HSE12s predicts that Ca6Mg3Cu10Au2Ga9 (C2, no. 5) (middle pair) has an electronic density of states near the Fermi level (within about 0.4 eV) of 0.382 states/eV per atom.
GGA-PBEsol predicts that a neutral Al-on-Ga antisite (4-fold site) in Ba2ZnGa3Al4 (P-4m2) (30-atom cell) has an electronic density of states near the Fermi level (within about 0.4 eV) of 0.296 states/eV per atom.
MS1 predicts that the point defect Cu_Pd (next to 2 Au and 10 Pd) in Pd7Au (Fm-3m, no. 225) (1 in 28) has an electronic density of states near the Fermi level (within about 0.4 eV) of 1.410 states/eV per atom.
HSE predicts that HfTa2NbC4 (R3m, no. 160) has an electronic density of states near the Fermi level (within about 0.4 eV) of 0.248 states/eV per atom.
WC gives SrAgZn (P-62m, no. 189) an electronic density of states near the Fermi level (within about 0.4 eV) of 0.613 states/eV per atom.
HSE gives the point defect Ga_Ge (site 1 of 8) in TaNb2MoGe8 (Pm, no. 6) (1 in 16) an electronic density of states near the Fermi level (within about 0.4 eV) of 0.395 states/eV per atom.
DFT-LDA predicts that the point defect Cr_Ti in AlB2-type TiB2 (P6/mmm, no. 191) (25% Cr) has an electronic density of states near the Fermi level (within about 0.4 eV) of 0.322 states/eV per atom, a spin polarisation in the vicinity of the Fermi level of 8.14 %, a net spin magnetic moment per cell of 0.821 μB and a largest local magnetic moment (spin contribution) of 0.745 μB.
GGA-PBEsol gives the point defect Cd_Sn in PdAuSn4 (P4/mmm, no. 123) (25% Cd) an electronic density of states near the Fermi level (within about 0.4 eV) of 0.366 states/eV per atom.
HSE predicts that the point defect W_Ti (site 1 of 2) in Ti4TaNb3Ru8 (R-3m, no. 166) (25% W) has an electronic density of states near the Fermi level (within about 0.4 eV) of 0.418 states/eV per atom.
HSE predicts that In2AlSb3 (P1, no. 1) has an electronic density of states near the Fermi level (within about 0.4 eV) of 0.336 states/eV per atom.
r2SCAN+SOC gives PdWP2 (P6_3/mmc, no. 194) an electronic density of states near the Fermi level (within about 0.4 eV) of 0.264 states/eV per atom.
vdW-DF2 gives TiNi (Immm, no. 71) an electronic density of states near the Fermi level (within about 0.4 eV) of 1.167 states/eV per atom.
r²SCAN predicts that the point defect Co_Ir (8-fold site) in Ir2PtNiAl4 (P4mm, no. 99) (1 in 8) has an electronic density of states near the Fermi level (within about 0.4 eV) of 0.294 states/eV per atom.
r²SCAN gives the point defect Zr_Cu⁰ in HfZr2Cu (P4/mmm, no. 123) (32-atom cell) an electronic density of states near the Fermi level (within about 0.4 eV) of 1.002 states/eV per atom.
r2SCAN-L predicts that PdNb2Se6 (C2/m, no. 12) has an electronic density of states near the Fermi level (within about 0.4 eV) of 0.203 states/eV per atom.
r²SCAN gives Ir substituting for Co (site 1 of 4) in Fe8Co7Ni (Fmmm) (1 in 14) an electronic density of states near the Fermi level (within about 0.4 eV) of 0.600 states/eV per atom, a spin polarisation in the vicinity of the Fermi level of -55.29 %, a net spin magnetic moment per cell of 74.89 μB and a largest local magnetic moment (spin contribution) of 3.134 μB.
HSE predicts that the point defect Bi_Sn⁰ in Sc4SnBiN2 (P-6m2, no. 187) (32-atom cell) has an electronic density of states near the Fermi level (within about 0.4 eV) of 0.397 states/eV per atom.
r2SCAN-L gives a neutral Nb vacancy in Zr2TaNbN4 (P3m1) (32-atom cell) an electronic density of states near the Fermi level (within about 0.4 eV) of 0.342 states/eV per atom.
optB88-vdW gives the point defect Au_Mg (site 4 of 5) in ordered Mg3In0.75Ga0.25 (P4/mmm, no. 123) (1 in 48) an electronic density of states near the Fermi level (within about 0.4 eV) of 0.352 states/eV per atom.
r²SCAN predicts that Cr2Ir9Ni (P4/mmm, no. 123) (remark: doubtful) has an electronic density of states near the Fermi level (within about 0.4 eV) of 0.818 states/eV per atom, a spin polarisation in the vicinity of the Fermi level of 19.00 % and a largest local magnetic moment (spin contribution) of 2.348 μB.
GGA-PBEsol predicts that the point defect Mo_Y in α-YC2 (1 in 16) has an electronic density of states near the Fermi level (within about 0.4 eV) of 0.257 states/eV per atom.
r²SCAN predicts that HfCo3Al2 (P-3m1) has an electronic density of states near the Fermi level (within about 0.4 eV) of 0.373 states/eV per atom, a spin polarisation in the vicinity of the Fermi level of 51.81 % and a largest local magnetic moment (spin contribution) of 0.970 μB.
MS-PBEl gives ordered Hf0.5Zr0.5Ag (Cmm2, no. 35) an electronic density of states near the Fermi level (within about 0.4 eV) of 0.513 states/eV per atom.
r2SCAN+rVV10 gives the point defect Ta_Fe in L12 Ni3Fe (1 in 8) an electronic density of states near the Fermi level (within about 0.4 eV) of 0.586 states/eV per atom, a spin polarisation in the vicinity of the Fermi level of -53.92 %, a net spin magnetic moment per cell of 37.69 μB and a largest local magnetic moment (spin contribution) of 3.298 μB.
GGA-PBEsol predicts that Au4In3Sb3 (P3m1) has an electronic density of states near the Fermi level (within about 0.4 eV) of 0.356 states/eV per atom.
DFT-LDA gives Ir2Cu3Al3 (P3m1, no. 156) an electronic density of states near the Fermi level (within about 0.4 eV) of 0.369 states/eV per atom.
HSE predicts that the point defect Mo_Ru (site 5 of 5) in Ru5Ir2Ni3 (P3m1, no. 156) (20% Mo) has an electronic density of states near the Fermi level (within about 0.4 eV) of 0.485 states/eV per atom, a spin polarisation in the vicinity of the Fermi level of -1.82 %, a net spin magnetic moment per cell of 3.304 μB and a largest local magnetic moment (spin contribution) of 1.270 μB.
DFT-LDA predicts that the point defect Al_W (10-fold site) in NbWS3Te (Pmm2, no. 25) (1 in 4) has an electronic density of states near the Fermi level (within about 0.4 eV) of 0.442 states/eV per atom.
r2SCAN-L gives CaMgAg5 (I-4m2) an electronic density of states near the Fermi level (within about 0.4 eV) of 0.361 states/eV per atom.
vdW-DF3-opt1 gives Nb (Im-3m) an electronic density of states near the Fermi level (within about 0.4 eV) of 1.430 states/eV per atom.
r²SCAN gives the point defect Vac_Se⁰ (site 2 of 4) in TaW2MoSe8 (P-6m2, no. 187) (36-atom cell) an electronic density of states near the Fermi level (within about 0.4 eV) of 0.214 states/eV per atom.
PBEsol+SOC predicts that alpha-Sn has an electronic density of states near the Fermi level (within about 0.4 eV) of 0.095 states/eV per atom.